DFT results

We ran PBEsol ΔSCF on r2SCAN+rVV10 geometries on a surface Al atom (bonded to 5 O, and to S of the adsorbate; 2.0 Å below the adsorbate-free surface's top heavy atom) beside intact adsorbed EtSH on a-Al2O3 with OH coverage of 7.2 nm⁻² (coverage 0.90 per nm²) (remark: its lab check passed, but had no case like this; one small patch, and a learned potential made the glass; the surface is metastable, as it has a lower form; its calibration, in a metal, may not carry over) and found that its Al 2p3/2 core-level binding energy (CLBE, from the surface's pre-adsorption vacuum level, aligned to one measured peak) is 79.53 eV.